Calculated properties

crystal & space group & system & method & modulus of rigidity (G) [GPa] & Young's modulus [GPa] \\
\hline
TiVF₆ & P1̄ & - & r2SCAN+U & 30.1 & 57.4 \\
Cr₂BeP & P2₁/m & treated as non-magnetic & DFT-r2SCAN & 116 & 297 \\
Gd3Ag2In & P-3m1 & - & DFT-r2SCAN & 19 & 53 \\
manganese dioxide (MnO₂) & Cmmm & - & r2SCAN+U & 102 & 263 \\
PaO2 & Fm-3m & - & DFT-r2SCAN & 111 & 284 \\
Au₃Cd & I4/mmm & - & DFT-r2SCAN & 25 & 69 \\
BaMn2AcO6 & Fm-3m & - & r2SCAN+U & 104 & 260 \\
Pt₂Al & Pnma & - & DFT-PBE & 58.1 & 159 \\
EuCd₂As₂ & P3̄m1 & - & DFT-r2SCAN & 31.9 & 80 \\
LiSi₂N₃ & Cmc2₁ & - & DFT-r2SCAN & 132 & 314 \\
LiHfIrSn & F4̄3m & - & DFT-r2SCAN & 82 & 210 \\
niobium diantimonide (NbSb₂) & C2/m & - & DFT-PBE & 69 & 168 \\